DFT results

r2SCAN+rVV10 with HSE06 band edges gives a Rh-for-In substitution in ordered In0.75Al0.25As [P-43m] (alloy with ordered site occupancies) a ZPL position for electron capture by a center of charge +1 of 0.62 eV, a Franck-Condon shift dFC for capture of an electron by a center of charge +1 of 0.19 eV, an average vibrational quantum for electron capture by a centre of charge +1 of 22 meV, a lower-bound estimate of the Huang–Rhys parameter S for electron trapping in charge state +1 of 8.3, a classical energy barrier to non-radiative electron capture by the defect in charge state +1 of 0.26 eV and a photoluminescence linewidth at 300 K for recombination of a conduction-band electron with the defect in charge state +1 of 0.24 eV.
HSE06 predicts that a Pt-for-Nb substitution in B-niobia has a ZPL position for electron capture by a center of charge 0 of 2.59 eV, a Franck-Condon shift dFC for capture of an electron by a center of charge 0 of 1.36 eV, an average vibrational quantum for electron capture by a centre of charge 0 of 50 meV, a lower-bound estimate of the Huang–Rhys parameter S for electron trapping in charge state 0 of 27.3, a classical energy barrier to non-radiative electron capture by the defect in charge state 0 of 0.28 eV and a PL band maximum ħω_max for radiative capture of a CBM electron in charge state 0 of 1.23 eV.
r2SCAN+rVV10 with HSE06 band edges gives Cr on Al's site in Al4Sb3As [P-43m] (an ordered alloy) (remark: this method missed its lab check on levels) a no-phonon line energy for hole trapping by the defect in charge state -1 of 0.96 eV, a lattice relaxation energy for hole capture by the -1 charge state of 0.09 eV and a photoluminescence linewidth at 300 K for recombination of a valence-band hole with the defect in charge state -1 of 0.16 eV.
HSE06 gives a Ni-for-Mg substitution in ordered Mg0.5Zn0.5Se [P-4m2] (alloy with ordered site occupancies) (remark: this method missed its lab check on levels) a no-phonon line energy for hole trapping by the defect in charge state -1 of 2.26 eV, a lattice relaxation energy for hole capture by the -1 charge state of 0.25 eV, an avg. phonon energy (h⁺ capture at q = -1) of 27 meV, a lower bound to the Huang-Rhys S factor for hole capture at a centre in charge state -1 of 9.3, a classical energy barrier for hole capture by multiphonon emission at charge -1 of 4.04 eV and a PL band maximum ħω_max for radiative capture of a VBM hole in charge state -1 of 2.01 eV.